Relaxed structures from a DFT study of an ordered monolayer of the phosphonic acid C8H19O3P (R-PO(OH)2 → RPO3H* + H*, R = octyl, H* on a surface anion) on bare α-Al2O3(1-102)

They can include metastable forms, forms that only their symmetry keeps from distorting, and reference structures, such as a clean host or a free molecule. Many lattices were held, and may come from another functional. Learned potentials proposed many of the starting structures, and made any amorphous part.

A slab (12 Al, 8 C, 19 H, 21 O and 1 P atoms), relaxed in rev-vdW-DF2 with the first 10 atoms held:
61
Lattice="4.1846 -2.2544 0 2.4292 4.5089 0 0 0 42" pbc="T T F"
O 1.942 0.214 1
O 2.412 2.869 1
Al 1.066 1.7 1.405
Al 4.136 2.955 1.405
O 3.613 -1.349 1.92
O 4.373 1.151 1.92
Al 2.884 0.315 2.686
Al 6.163 1.457 2.686
O 1.775 1.754 3.135
O 3.791 3.577 3.135
O 3.472 -0.104 4.428
O 5.491 1.721 4.426
Al 5.286 -0.199 4.817
Al 4.412 3.178 4.82
O 1.23 0.344 5.545
O 2.913 2.348 5.546
Al 3.031 0.638 6.261
Al 2.17 4.02 6.258
O 2.841 -1.287 6.625
O 4.852 0.539 6.598
O 2.365 0.902 7.965
O 2.753 3.584 7.987
Al 1.277 2.361 8.291
Al 2.143 -1.013 8.362
O 3.988 -0.709 9.094
O 4.715 1.774 9.084
Al 2.357 4.34 9.794
Al 3.223 0.861 9.857
O 1.719 -0.231 10.124
O 2.167 2.388 10.117
H 1.493 2.236 10.82
O 6.036 2.391 11.517
O 3.996 0.861 11.569
H 1.551 -0.703 11.658
P 4.791 1.973 12.3
O 3.937 3.267 12.546
H 1.606 2.682 13.767
C 5.254 1.379 13.927
H 0.322 0.469 13.961
H 4.332 1.146 14.491
C 6.151 2.387 14.659
H 3.129 -1.229 14.929
H 3.147 3.114 15.628
H 1.979 0.769 15.73
C 2.638 4.059 15.901
C 1.229 0.513 16.506
H 6.062 1.534 16.66
H 4.914 -0.787 16.765
H 2.435 -0.996 17.481
H 3.738 1.159 17.526
C 1.947 -0.036 17.737
C 2.988 0.927 18.308
H 1.204 -0.278 18.522
H 2.502 1.891 18.551
H 4.19 -0.568 19.306
H 5.497 1.615 19.349
C 3.702 0.393 19.55
C 4.735 1.37 20.108
H 2.95 0.162 20.328
H 4.261 2.318 20.412
H 5.257 0.956 20.985

A slab (12 Al, 8 C, 19 H, 21 O and 1 P atoms), relaxed in rev-vdW-DF2 with the first 10 atoms held:
61
Lattice="4.1846 -2.2544 0 2.4292 4.5089 0 0 0 42" pbc="T T F"
O 1.942 0.214 1
O 2.412 2.869 1
Al 1.066 1.7 1.405
Al 4.136 2.955 1.405
O 3.613 -1.349 1.92
O 4.373 1.151 1.92
Al 2.884 0.315 2.686
Al 6.163 1.457 2.686
O 1.775 1.754 3.135
O 3.791 3.577 3.135
O 3.474 -0.102 4.426
O 5.49 1.717 4.428
Al 5.285 -0.201 4.821
Al 4.413 3.18 4.816
O 1.232 0.345 5.546
O 2.913 2.346 5.545
Al 3.037 0.644 6.258
Al 2.169 4.012 6.261
O 2.839 -1.285 6.598
O 4.85 0.54 6.626
O 2.354 0.891 7.987
O 2.756 3.6 7.965
Al 2.144 -1.015 8.292
Al 1.28 2.362 8.363
O 3.948 -0.721 9.085
O 4.702 1.815 9.096
Al 3.203 0.975 9.796
Al 6.436 2.04 9.858
O 1.678 -0.257 10.116
O 2.165 2.438 10.125
H 1.919 -0.902 10.82
O 3.726 0.717 11.519
O 3.595 -1.827 11.574
H 1.862 2.046 11.66
P 4.071 -0.547 12.309
O 1.44 1.726 12.555
H 3.833 3.143 13.44
C 3.337 -0.479 13.95
H 3.016 0.569 14.06
C 4.59 3.093 14.245
H 4.948 2.048 14.266
H 4.151 -0.65 14.675
H 2.098 2.404 15.266
H 1.106 -0.01 15.493
C 3.948 3.477 15.582
C 2.851 2.533 16.068
H 3.282 1.53 16.253
H 2.306 -0.963 16.36
H 4.524 -0.359 17.123
H 5.889 1.763 17.145
C 2.168 3.032 17.342
C 5.297 -0.177 17.896
H 1.576 1.093 18.097
H 2.936 3.214 18.121
H 2.788 -0.829 18.981
H 4.152 1.315 18.962
C 4.623 0.336 19.169
C 3.578 -0.63 19.725
H 5.397 0.527 19.936
H 4.033 -1.599 19.986
H 3.093 -0.231 20.629

A slab (12 Al, 8 C, 19 H, 21 O and 1 P atoms), relaxed in rev-vdW-DF2 with the first 10 atoms held:
61
Lattice="4.1846 -2.2544 0 2.4292 4.5089 0 0 0 42" pbc="T T F"
O 1.942 0.214 1
O 2.412 2.869 1
Al 1.066 1.7 1.405
Al 4.136 2.955 1.405
O 3.613 -1.349 1.92
O 4.373 1.151 1.92
Al 2.884 0.315 2.686
Al 6.163 1.457 2.686
O 1.775 1.754 3.135
O 3.791 3.577 3.135
O 3.472 -0.105 4.429
O 5.491 1.721 4.425
Al 5.286 -0.199 4.816
Al 4.411 3.177 4.82
O 1.231 0.345 5.548
O 2.912 2.348 5.539
Al 3.032 0.64 6.259
Al 2.171 4.018 6.258
O 2.835 -1.291 6.626
O 4.851 0.542 6.599
O 2.387 0.921 7.964
O 2.751 3.569 7.98
Al 1.28 2.363 8.29
Al 2.145 -1.031 8.366
O 4.003 -0.732 9.061
O 4.731 1.757 9.14
Al 3.204 0.855 9.818
Al 2.384 4.334 9.81
O 1.738 -0.26 10.058
O 2.198 2.41 10.185
H 1.496 2.318 10.872
O 3.877 0.525 11.541
O 3.804 -2.029 11.617
H 1.356 -0.591 12.086
P 3.496 -0.725 12.363
O 1.987 -0.698 12.852
H 1.298 1.659 13.606
C 4.418 -0.616 13.899
H 4.071 1.519 14.053
H 4.271 -1.546 14.476
C 4.065 0.634 14.715
H 3.038 0.543 15.112
H 1.888 3.195 15.461
C 5.044 0.865 15.868
H 4.698 2.995 15.999
H 5.05 -0.018 16.538
C 4.72 2.12 16.678
H 3.696 2.037 17.092
H 0.118 0.209 17.399
C 5.708 2.38 17.815
H 2.929 0.002 17.95
H 5.729 1.502 18.49
C 2.953 -0.876 18.626
H 1.931 -0.962 19.043
H 4.962 -0.528 19.339
C 3.943 -0.613 19.761
H 3.564 1.53 19.911
H 3.966 -1.491 20.433
C 3.607 0.643 20.565
H 2.625 0.547 21.056
H 4.356 0.84 21.348

A slab (36 Al, 16 C, 38 H, 60 O and 2 P atoms), relaxed in rev-vdW-DF2 with the first 30 atoms held:
152
Lattice="-5.94 9.0178 0 -6.6137 -2.2544 0 0 0 42" pbc="T T F"
O -4.201 0.615 1
O -2.243 2.468 1
O -8.386 2.869 1
O -6.427 4.723 1
O -10.612 6.977 1
O -5.957 7.378 1
Al -5.548 -0.554 1.405
Al -2.478 0.701 1.405
Al -6.662 2.955 1.405
Al -3.119 3.955 1.405
Al -10.847 5.209 1.405
Al -7.303 6.209 1.405
O -7.185 -1.349 1.92
O -6.425 1.151 1.92
O -4.756 3.16 1.92
O -8.941 5.415 1.92
O -3.996 5.66 1.92
O -8.181 7.914 1.92
Al -7.914 0.315 2.686
Al -4.635 1.457 2.686
Al -8.82 3.712 2.686
Al -5.485 4.824 2.686
Al -9.669 7.078 2.686
Al -6.391 8.221 2.686
O -4.839 -0.501 3.135
O -2.823 1.323 3.135
O -9.023 1.754 3.135
O -7.008 3.577 3.135
O -11.192 5.831 3.135
O -6.594 6.263 3.135
O -7.328 -0.105 4.434
O -5.307 1.716 4.428
O -9.496 3.977 4.43
O -4.889 4.404 4.426
O -9.085 6.662 4.427
O -7.066 8.486 4.426
Al -5.513 -0.191 4.817
Al -2.201 0.925 4.82
Al -6.387 3.168 4.818
Al -3.075 4.296 4.823
Al -10.575 5.445 4.818
Al -7.273 6.569 4.813
O -7.886 2.335 5.54
O -7.138 4.853 5.524
O -5.458 6.866 5.532
O -11.326 7.115 5.539
O -3.7 0.101 5.553
O -2.95 2.591 5.561
Al -8.649 4.031 6.22
Al -5.326 5.156 6.221
Al -7.766 0.632 6.278
Al -4.429 1.752 6.29
Al -9.534 7.407 6.262
Al -6.191 8.528 6.259
O -5.942 0.54 6.623
O -1.335 0.964 6.634
O -5.522 3.22 6.607
O -3.515 5.043 6.616
O -9.725 5.487 6.632
O -7.714 7.315 6.597
O -8.03 3.598 7.893
O -6.019 5.46 7.901
O -4.245 -1.335 7.957
O -8.438 0.866 8.005
O -3.835 1.339 8.035
O -5.639 8.103 7.99
Al -5.345 0.088 8.335
Al -9.489 2.342 8.341
Al -6.233 3.463 8.303
Al -7.126 6.933 8.294
Al -1.998 1.213 8.371
Al -10.436 5.803 8.386
O -6.072 1.778 9.058
O -4.402 3.814 9.055
O -10.287 4.062 9.123
O -8.554 6.032 9.123
O -6.846 -0.702 9.171
O -1.901 -0.481 9.155
Al -8.387 4.243 9.633
Al -5.228 5.405 9.588
Al -4.34 2.128 9.827
Al -7.602 1.018 9.893
Al -9.334 7.6 9.949
O -6.642 4.316 10.035
Al -5.976 8.857 9.954
O -8.635 2.486 10.059
O -10.813 6.54 10.095
O -4.445 0.154 10.168
O -2.508 2.067 10.224
O -6.145 6.885 10.177
H -5.149 -0.021 10.842
H -6.868 6.714 10.832
H -2.467 1.633 11.14
O -6.782 0.846 11.53
O -4.905 2.575 11.505
O -8.49 7.478 11.579
O -0.575 0.055 11.674
P -1.854 -0.398 12.415
P -5.938 1.834 12.374
H -7.205 3.811 12.534
O -2.768 0.808 12.627
H -8.932 2.03 12.722
H -4.157 0.882 13.182
C -7.042 2.965 13.224
O -5.158 1.019 13.464
C -8.375 2.318 13.631
H -6.661 6.995 13.706
H -9.345 4.23 13.968
H -4.615 4.924 13.965
H -9.329 6.93 13.97
C -7.35 7.818 13.971
H -6.498 3.349 14.103
H -8.189 1.381 14.189
C -9.213 3.262 14.492
H -6.775 8.534 14.584
C -8.596 7.294 14.715
C -3.967 4.941 14.864
H -5.31 -1.205 14.977
H -3.296 0.308 15.135
H -3.847 3.884 15.169
H -8.317 6.412 15.313
H -8.655 3.491 15.42
C -3.326 -0.683 15.62
H -6.672 5.044 15.628
H -4.824 6.764 15.672
C -4.782 -1.031 15.935
H -7.465 -0.415 15.896
C -4.646 5.718 15.993
H -5.4 1.019 16.144
C -5.958 5.1 16.472
H -10.771 7.035 16.501
H -2.747 -0.578 16.557
C -5.517 0.069 16.7
H -5.777 4.053 16.787
H -3.948 5.779 16.85
C -7.008 -0.215 16.885
H -7.672 1.837 16.936
H -3.138 2.612 16.873
H -8.661 5.212 17.316
H -6.782 6.915 17.309
H -7.139 -1.144 17.476
C -7.762 0.93 17.564
C -6.6 5.87 17.627
H -5.044 0.223 17.689
C -2.624 2.871 17.813
C -7.906 5.245 18.119
H -3.153 3.727 18.261
H -7.266 1.173 18.522
H -2.738 2.012 18.494
H -7.743 4.209 18.461
H -5.878 5.929 18.462
H -8.338 5.814 18.957

A slab (36 Al, 16 C, 38 H, 60 O and 2 P atoms), relaxed in rev-vdW-DF2 with the first 30 atoms held:
152
Lattice="12.5537 -6.7633 0 2.4292 4.5089 0 0 0 42" pbc="T T F"
O 10.311 -4.295 1
O 6.126 -2.041 1
O 10.781 -1.64 1
O 1.942 0.214 1
O 6.597 0.615 1
O 2.412 2.869 1
Al 9.435 -2.809 1.405
Al 12.505 -1.554 1.405
Al 5.251 -0.554 1.405
Al 8.32 0.701 1.405
Al 1.066 1.7 1.405
Al 4.136 2.955 1.405
O 11.982 -5.858 1.92
O 7.798 -3.603 1.92
O 12.742 -3.358 1.92
O 3.613 -1.349 1.92
O 8.558 -1.104 1.92
O 4.373 1.151 1.92
Al 11.253 -4.194 2.686
Al 14.532 -3.052 2.686
Al 7.069 -1.94 2.686
Al 10.348 -0.797 2.686
Al 2.884 0.315 2.686
Al 6.163 1.457 2.686
O 10.144 -2.755 3.135
O 12.16 -0.932 3.135
O 5.96 -0.501 3.135
O 7.975 1.322 3.135
O 1.775 1.754 3.135
O 3.791 3.577 3.135
O 11.835 -4.608 4.427
O 13.852 -2.785 4.427
O 7.666 -2.357 4.43
O 9.679 -0.542 4.431
O 3.477 -0.108 4.426
O 5.489 1.719 4.429
Al 13.641 -4.704 4.82
Al 9.48 -2.454 4.824
Al 12.781 -1.32 4.822
Al 5.29 -0.212 4.816
Al 8.609 0.917 4.815
Al 4.397 3.18 4.817
O 5.426 -1.916 5.537
O 7.103 0.087 5.535
O 1.222 0.345 5.526
O 2.904 2.347 5.526
O 9.601 -4.159 5.558
O 11.282 -2.158 5.559
Al 14.711 -2.741 6.248
Al 3.03 0.641 6.224
Al 6.346 1.765 6.221
Al 11.393 -3.859 6.289
Al 7.238 -1.612 6.25
Al 10.556 -0.509 6.289
O 11.203 -5.784 6.618
O 13.206 -3.954 6.619
O 7.046 -3.546 6.598
O 2.827 -1.289 6.614
O 4.854 0.524 6.609
O 9.044 -1.708 6.651
O 2.348 0.937 7.899
O 6.982 1.344 7.9
O 2.728 3.61 7.941
O 10.723 -3.606 8.021
O 6.546 -1.381 7.981
O 11.135 -0.898 8.011
Al 10.549 -5.521 8.349
Al 6.389 -3.28 8.285
Al 2.072 -1.003 8.327
Al 5.455 0.056 8.321
Al 13.814 -4.343 8.36
Al 9.653 -2.143 8.41
O 12.335 -5.197 9.112
O 8.116 -2.954 9.134
O 3.968 -0.748 9.088
O 8.881 -0.427 9.144
O 4.679 1.776 9.055
O 13.109 -2.69 9.161
Al 3.101 0.937 9.607
Al 6.468 1.981 9.573
Al 11.607 -3.526 9.886
Al 7.343 -1.232 9.861
Al 10.639 -0.208 9.899
Al 2.409 4.31 9.919
O 1.78 -0.227 10.037
O 6.31 0.232 10.042
O 2.247 2.431 10.128
O 10.068 -4.759 10.165
O 5.786 -2.464 10.157
O 10.538 -2.065 10.178
H 6.005 -3.14 10.837
H 10.327 -5.399 10.87
H 1.925 2.076 11.509
O 12.031 -6.349 11.58
O 7.775 -4.048 11.578
O 12.102 -3.822 11.635
O 7.769 -1.487 11.61
H 10.18 -2.406 11.716
P 12.575 -5.11 12.337
P 8.191 -2.768 12.345
O 1.581 1.698 12.446
O 9.733 -2.695 12.61
H 8.083 0.645 13.049
H 5.422 -2.112 13.263
H 12.719 -1.994 13.464
C 5.84 -3.02 13.739
H 9.885 -4.824 13.845
C 7.356 -2.844 13.927
C 11.991 -5.281 14.026
H 5.885 0.188 14.084
C 12.943 -1.164 14.158
H 5.591 1.904 14.381
H 12.636 -6.071 14.452
H 7.778 -3.701 14.479
H 7.597 -1.93 14.497
H 12.221 -4.349 14.571
C 6.032 0.993 14.831
H 10.79 -2.656 14.996
C 7.53 1.211 15.048
H 3.63 -0.38 15.151
H 10.501 -0.995 15.481
H 7.967 0.312 15.527
H 3.331 1.329 15.458
C 12.577 -1.584 15.586
C 11.089 -1.897 15.742
H 5.26 -2.466 15.76
H 13.175 -2.473 15.87
C 3.782 0.42 15.902
C 5.279 0.644 16.114
H 3.766 3.614 16.208
H 10.437 -5.296 16.299
H 8.903 -3.406 16.522
H 5.726 -0.266 16.562
H 1.066 0.807 16.653
H 5.427 1.45 16.858
H 8.629 -1.715 16.951
C 1.538 -0.134 16.982
C 10.685 -2.356 17.143
C 3.04 0.056 17.189
C 9.184 -2.625 17.254
H 11.247 -3.272 17.411
H 3.48 -0.867 17.61
H 10.98 -1.59 17.886
H 1.034 -0.455 17.907
H 3.213 0.847 17.943
H 9.343 0.419 17.968
H 6.644 -2.395 18.431
C 8.713 -3.054 18.642
C 7.206 -3.309 18.69
H 9.257 -3.968 18.946
H 8.985 -2.276 19.379
H 6.875 -3.635 19.688

A slab (36 Al, 16 C, 38 H, 60 O and 2 P atoms), relaxed in rev-vdW-DF2 with the first 30 atoms held:
152
Lattice="-5.94 9.0178 0 -6.6137 -2.2544 0 0 0 42" pbc="T T F"
O -4.201 0.615 1
O -2.243 2.468 1
O -8.386 2.869 1
O -6.427 4.723 1
O -10.612 6.977 1
O -5.957 7.378 1
Al -5.548 -0.554 1.405
Al -2.478 0.701 1.405
Al -6.662 2.955 1.405
Al -3.119 3.955 1.405
Al -10.847 5.209 1.405
Al -7.303 6.209 1.405
O -7.185 -1.349 1.92
O -6.425 1.151 1.92
O -4.756 3.16 1.92
O -8.941 5.415 1.92
O -3.996 5.66 1.92
O -8.181 7.914 1.92
Al -7.914 0.315 2.686
Al -4.635 1.457 2.686
Al -8.82 3.712 2.686
Al -5.485 4.824 2.686
Al -9.669 7.078 2.686
Al -6.391 8.221 2.686
O -4.839 -0.501 3.135
O -2.823 1.323 3.135
O -9.023 1.754 3.135
O -7.008 3.577 3.135
O -11.192 5.831 3.135
O -6.594 6.263 3.135
O -7.326 -0.103 4.424
O -5.312 1.719 4.427
O -9.494 3.975 4.429
O -4.896 4.406 4.43
O -9.074 6.661 4.427
O -7.063 8.481 4.432
Al -5.517 -0.206 4.815
Al -2.201 0.926 4.819
Al -6.387 3.188 4.818
Al -3.087 4.315 4.82
Al -10.576 5.43 4.817
Al -7.258 6.559 4.826
O -3.704 0.091 5.53
O -7.886 2.356 5.537
O -2.957 2.601 5.529
O -7.132 4.855 5.55
O -11.322 7.107 5.535
O -5.455 6.851 5.551
Al -7.773 0.649 6.242
Al -4.447 1.756 6.232
Al -9.508 7.406 6.23
Al -8.623 4.014 6.266
Al -5.333 5.151 6.282
Al -6.209 8.532 6.259
O -5.958 0.543 6.611
O -1.349 0.976 6.615
O -5.526 3.219 6.617
O -3.514 5.049 6.634
O -9.708 5.485 6.6
O -7.702 7.304 6.64
O -4.292 -1.348 7.945
O -8.418 0.924 7.934
O -3.855 1.315 7.922
O -5.606 8.13 7.945
O -8.024 3.649 7.972
O -6.016 5.392 8.012
Al -5.416 0.118 8.338
Al -6.219 3.488 8.327
Al -10.443 5.728 8.271
Al -1.997 1.286 8.359
Al -9.506 2.357 8.379
Al -7.036 6.896 8.39
O -6.832 -0.729 9.13
O -1.899 -0.443 9.118
O -4.449 3.786 9.131
O -10.295 4.073 9.058
O -8.603 6.086 9.138
O -6.075 1.803 9.159
Al -4.203 1.994 9.632
Al -9.388 7.772 9.585
Al -8.55 4.306 9.817
Al -7.694 0.952 9.891
Al -5.172 5.512 9.859
O -2.505 2.048 10.048
Al -6.112 8.816 9.958
O -4.409 0.174 10.138
O -8.627 2.479 10.073
O -6.177 6.988 10.104
O -6.702 4.32 10.212
O -10.805 6.572 10.16
H -10.48 5.927 10.842
H -6.531 3.73 10.973
O -9.269 4.731 11.526
O -4.493 5.191 11.543
H -4.757 -0.146 11.582
O -7.132 0.773 11.635
O -0.509 0.423 11.658
H -8.496 2.048 12.283
P -10.01 3.638 12.348
P -6.698 -0.529 12.36
O -5.129 -0.457 12.521
H -2.742 2.117 12.996
O -8.978 2.597 12.96
H -6.161 6.769 12.993
H -10.574 5.487 13.741
C -10.765 4.4 13.801
H -2.645 0.587 13.86
C -2.362 1.652 13.923
H -5.839 5.284 13.895
C -5.661 6.375 13.896
C -7.44 -0.473 13.986
H -4.911 2.698 14.114
H -8.237 7.266 14.255
H -7.153 0.509 14.404
H -6.987 -1.247 14.626
H -10.233 4.026 14.692
H -4.899 1.225 15.093
C -4.56 2.279 15.079
C -3.033 2.324 15.123
C -6.284 6.997 15.143
H -2.705 3.379 15.158
H -8.07 5.773 15.189
C -7.805 6.849 15.186
H -6.022 8.071 15.184
H -7.149 3.352 15.334
H -4.432 -1.117 15.511
H -2.679 1.856 16.063
H -5.837 6.546 16.052
C -5.198 3.048 16.237
H -4.889 4.11 16.18
H -7.032 1.904 16.343
C -6.724 2.966 16.282
H -2.184 -0.414 16.403
C -9.958 7.464 16.441
C -8.432 7.54 16.397
H -10.275 6.403 16.452
H -9.318 4.033 16.633
H -6.602 -0.444 16.854
H -4.789 2.666 17.194
H -8.018 7.102 17.326
H -7.031 4.787 17.409
C -8.85 3.615 17.54
C -7.328 3.723 17.467
H -4.297 0.221 17.643
H -9.171 2.564 17.623
C -6.135 -0.923 17.73
C -4.611 -0.839 17.658
H -6.474 -1.972 17.755
H -6.885 3.335 18.403
H -9.258 4.163 18.405
H -4.174 -1.274 18.576
H -6.528 -0.423 18.63
